[r²SCAN] Pd5Mg (No. 189), on the lattice of Pd5Zn: ⟨d_NN⟩ = 2.739 Å, average of the 12 shortest interatomic distances from the Mg site = 2.752 Å